Simulation summary

Q: What does PBE+D3(BJ) give for a free-standing 2D crystal of ordered Hf0.5Zr0.5S2 (#10) (1-layer-thick film)?
A: The formation energy from the elements is -1.6 eV/atom.